formula, symmetry, case, functional, remark, result, measured
AlB2-type MgB2, P6/mmm, "Bi substituting for Mg, 4.17% Bi", TM, -, D(E) averaged from about 0.4 eV below to about 0.4 eV above EF 0.226 states/eV per atom, -
MgLaPt₂Al₂, "P-3m1, #164", "(10-10) surface, 11.4 Å film", PBEsol, -, work function Φ 4.40 eV, -
Mg₅ZnGeO₈, "Immm, #71", -, PBE0, doubtful: it includes the strain energy of another functional's geometry, alloy formation enthalpy from the Fm-3m parent compounds Mg₆GeO₈ and Zn₆GeO₈ -1.148 meV/atom, -
Rb₄ZnP₂, "R-3m, #166", -, PET-MAD-S 1.6 (machine-learned potential), -, B0 16 GPa, -
Sb₂SSe₂, "R-3m, #166", "free-standing 2D crystal, 2 layers", r2SCAN+D3(BJ), -, energy of cleavage 0.33 J/m^2, -
Mg₃Y₃RhPd₂, "P-62m, #189", "(10-10) surface, 19.0 Å film", HSE06, -, work function Φ 3.03 eV, -
MgHfSb, P4/nmm, "(001) surface, 22.0 Å film", r2SCAN+SOC, -, surface energy 0.60 J/m^2, -
ordered WRu₃Si₁.₅Ge₀.₅, "I4mm, #107", -, r²SCAN, -, D(E) averaged from about 0.4 eV below to about 0.4 eV above EF 0.398 states/eV per atom; alloy formation enthalpy from the P4/mmm parent compounds WRu₃Si₂ and WRu₃Ge₂ 10.04 meV/atom, -
CaAl₄, "I4/mmm, #139", "cadmium on the calcium site (Cd_Ca), 1 in 9", HSE06, -, D(E) averaged from about 0.4 eV below to about 0.4 eV above EF 0.278 states/eV per atom, -
In₂BNP₂, "P3m1, #156", "germanium on the boron site (Ge_B), 1 in 4", PET-OMat-S (machine-learned potential), -, substitution energy E_sub -0.01 eV, -
Ba₃Au₄Cu₂, "C2/m, #12", "lithium on the copper site (Li_Cu), 1 in 6", PBEsol, -, D(E) averaged from about 0.4 eV below to about 0.4 eV above EF 0.440 states/eV per atom, -
Cd5S3Se2, Immm, "(100) surface, 7.7 Å film", SCAN+rVV10, -, electron affinity (EA) 4.90 eV, -
CoI2O6, P21, "S substituting for O (site 1 of 6), 1 in 24", r²SCAN, -, "a 5.582 Å; lattice parameter b 5.221 Å; unit-cell parameter c 9.463 Å; ⟨dNN⟩ (dopant site, 2-fold coordination) 2.338 Å; relative variation of the volume per atom 4.121 %", -
Ti2Sn3S6Se4, P3m1, "neutral Se-on-S antisite (site 4 of 6), 45-atom cell, from the pure elements", r2SCAN+D3(BJ), -, defect formation enthalpy ΔHf 0.30 eV, -
zircon-type YVO₄, -, -, r2SCAN+rVV10, -, calculated largest spacing between adjacent energy levels near the Fermi level 3.413 eV; calculated energy gap between occupied and unoccupied states 3.413 eV, "optical gap = 4.0 eV (absorption edge, approximate)"
La₂YPt₂, "P4/mbm, #127", -, vdW-DF-C09, -, D(E) averaged from about 0.4 eV below to about 0.4 eV above EF 0.961 states/eV per atom, -